Calculated properties

compound	space group	theory	result
ScNbSb	I4/mmm	r2SCAN meta-GGA	Sc-3d N(EF) per eV per Sc atom 0.85; Nb-4d N(EF) per eV per Nb atom 0.71; Sb-5s N(EF) per eV per Sb atom 0.006; Sb-5p N(EF) per eV per Sb atom 0.089
CoRu	Pmma	r2SCAN meta-GGA	Co-3d N(EF) per eV per Co atom 0.91; Ru-4d N(EF) per eV per Ru atom 0.90